Simulation summary

BHCl₂ adsorbed on the Mo(110) surface was studied in detailed balance with unit sticking on r2SCAN+rVV10//rev-vdW-DF2 (remark: the same calculation in rev-vdW-DF2 missed its lab check on binding energies), where its log10(k_des/s⁻¹) at 200 °C equals -10.5, its log10(k_des/s⁻¹) at 300 °C equals -5.7 and its log10(k_des/s⁻¹) at 400 °C equals -2.3.
Within detailed balance with unit sticking on RPBE//rev-vdW-DF2, the AlCl₂F adsorbate on the Al/Ir-terminated IrAl(110) facet (remark: the same calculation in rev-vdW-DF2 missed its lab check on binding energies) is found to have a log10(k_des/s⁻¹) at 200 °C of 4.1, a log10(k_des/s⁻¹) at 300 °C of 6.4 and a log10(k_des/s⁻¹) at 400 °C of 7.9.
the SiI₂ adsorbate on the Si/Ti-terminated Ti₅Si₃(0001) facet was studied in detailed balance with unit sticking on rev-vdW-DF2 (remark: this method missed its lab check on binding energies; the program warned about an electronic state; some starts fell apart, so it may be short-lived), where its log10(k_des/s⁻¹) at 200 °C equals -23.7, its log10(k_des/s⁻¹) at 300 °C equals -16.5 and its log10(k_des/s⁻¹) at 400 °C equals -11.6.
the adsorption system BH₂OC(CH₃)(CHC(CH₃)(O)) on ruthenium (101̄5) was studied in detailed balance with unit sticking on RPBE//rev-vdW-DF2 (remark: the same calculation in rev-vdW-DF2 missed its lab check on binding energies), where its log10(k_des/s⁻¹) at 200 °C equals 6.7, its log10(k_des/s⁻¹) at 300 °C equals 8.9 and its log10(k_des/s⁻¹) at 400 °C equals 10.4.
Within detailed balance with unit sticking on optB88-vdW//rev-vdW-DF2, cyclo[CH(SiCl3)CHCHCHCH] adsorbed on Si-terminated TiSi(210) (axes b < c < a) (remark: the same calculation in rev-vdW-DF2 missed its lab check on binding energies) is found to have a log10(k_des/s⁻¹) at 200 °C of 6.0, a log10(k_des/s⁻¹) at 300 °C of 8.0 and a log10(k_des/s⁻¹) at 400 °C of 9.3.
Within detailed balance with unit sticking on rev-vdW-DF2, SiCl₂I₂ adsorbed on the Si-terminated (101̄1) surface of hexagonal MoSi₂ (remark: this method missed its lab check on binding energies) is found to have a log10(k_des/s⁻¹) at 200 °C of 11.1, a log10(k_des/s⁻¹) at 300 °C of 12.1 and a log10(k_des/s⁻¹) at 400 °C of 12.7.
Within detailed balance with unit sticking on optB88-vdW//rev-vdW-DF2, the H₂ adsorbate on the N/Ti-terminated TiN(100) facet (remark: the same calculation in rev-vdW-DF2 missed its lab check on binding energies) is found to have a log10(k_des/s⁻¹) at 200 °C of 13.0, a log10(k_des/s⁻¹) at 300 °C of 13.1 and a log10(k_des/s⁻¹) at 400 °C of 13.1.
NO adspecies on the Al termination of Al₃Ti(110) was studied in detailed balance with unit sticking on optB88-vdW//rev-vdW-DF2 (remark: the same calculation in rev-vdW-DF2 missed its lab check on binding energies), where its log10(k_des/s⁻¹) at 200 °C equals -16.3, its log10(k_des/s⁻¹) at 300 °C equals -10.5 and its log10(k_des/s⁻¹) at 400 °C equals -6.4.
Within detailed balance with unit sticking on RPBE//rev-vdW-DF2, the NH₃–TiSi₂(131) adsorption system (Strukturbericht C54 substrate, Si/Ti termination, Miller indices in the a < b < c setting) (remark: the same calculation in rev-vdW-DF2 missed its lab check on binding energies) is found to have a log10(k_des/s⁻¹) at 200 °C of 5.0, a log10(k_des/s⁻¹) at 300 °C of 6.6 and a log10(k_des/s⁻¹) at 400 °C of 7.8.
Within detailed balance with unit sticking on rev-vdW-DF2, cyclo-CH₂CH₂CH₂CH₂CHCH adsorbed on Ir(111) (remark: this method missed its lab check on binding energies) is found to have a log10(k_des/s⁻¹) at 200 °C of 3.1, a log10(k_des/s⁻¹) at 300 °C of 5.7 and a log10(k_des/s⁻¹) at 400 °C of 7.5.
Within detailed balance with unit sticking on RPBE//rev-vdW-DF2, Co(0001) slab with adsorbed atomic F (remark: the same calculation in rev-vdW-DF2 missed its lab check on binding energies) is found to have a log10(k_des/s⁻¹) at 200 °C of -26.1, a log10(k_des/s⁻¹) at 300 °C of -19.0 and a log10(k_des/s⁻¹) at 400 °C of -14.0.
MoI₃ adspecies on the Si termination of Mo₅Si₃(110) was studied in detailed balance with unit sticking on RPBE//rev-vdW-DF2 (remark: the same calculation in rev-vdW-DF2 missed its lab check on binding energies), where its log10(k_des/s⁻¹) at 200 °C equals -21.5, its log10(k_des/s⁻¹) at 300 °C equals -14.4 and its log10(k_des/s⁻¹) at 400 °C equals -9.5.